With r2SCAN+D3(BJ)-ATM, we obtain for La1 Zn6 Zr1 (P-6m2, No. 187) a DOS near EF (about ±0.2 eV) of 0.479 states/eV per atom.